Simulation summary

1. Mg1 O4 Si1 Zn1 (#24), Ga_Zn, 1 out of 4: PBE+D3 (remark: doubtful) net spin magnetic moment per cell 0.262 Bohr magnetons, maximum atom-resolved spin moment 0.051 Bohr magnetons